Calculations on cubic Sr₆GeO₈ (space group Fm-3m, cubic) with PBEsol (remark: without LO-TO splitting) yield a highest-frequency Γ mode without LO–TO splitting of 480 1/cm.
Calculations on tetragonal AlCu₂Ni₂ (space group I4/mmm, tetragonal) with r2SCAN (remark: without LO-TO splitting) yield a highest-frequency Γ mode without LO–TO splitting of 338 1/cm.
Calculations on hexagonal close-packed Ru (uniaxial [11-20] strain of -3%) with EAM (force field) (remark: without LO-TO splitting) yield a highest-frequency Γ mode without LO–TO splitting of 325 1/cm.
With PBEsol, we obtain for KTlO2 (space group P63/mmc) (on the lattice of KInO2) (remark: without LO-TO splitting) a highest-frequency Γ mode without LO–TO splitting of 475 1/cm.
With Stillinger-Weber (force field), we obtain for trigonal Zn₅Hg₃S₅Se₃ (space group P3m1, trigonal) (remark: without LO-TO splitting) a highest-frequency Γ mode without LO–TO splitting of 449 1/cm.
With LDA, we obtain for orthorhombic GeTe₂ (space group Pbcn, orthorhombic) (remark: without LO-TO splitting) a highest-frequency Γ mode without LO–TO splitting of 157 1/cm.
With r2SCAN, we obtain for tetragonal CuSrTeF (space group P4/nmm, tetragonal) (uniaxial [100] strain of -1.2%) (remark: without LO-TO splitting) a highest-frequency Γ mode without LO–TO splitting of 278 1/cm.
With r2SCAN, we obtain for stranskiite (Zn₂CuAs₂O₈) (remark: without LO-TO splitting) a highest-frequency Γ mode without LO–TO splitting of 871 1/cm.
With r2SCAN, we obtain for B3 BeS (uniaxial [110] strain of -1%) (remark: without LO-TO splitting) a highest-frequency Γ mode without LO–TO splitting of 565 1/cm.
With optB88-vdW, we obtain for orthorhombic CuIrCa₂N₂ (space group Pmmm, orthorhombic) (remark: without LO-TO splitting) a highest-frequency Γ mode without LO–TO splitting of 943 1/cm.
With r²SCAN+D4, we obtain for cubic Ba₄PoTe₃ (space group Pm-3m, cubic) (+2.4% (001) biaxial strain) (remark: without LO-TO splitting) a highest-frequency Γ mode without LO–TO splitting of 103 1/cm.
Calculations on tetragonal GaNi₂Pt (space group I-4m2, tetragonal) with PBEsol (remark: without LO-TO splitting) yield a highest-frequency Γ mode without LO–TO splitting of 245 1/cm.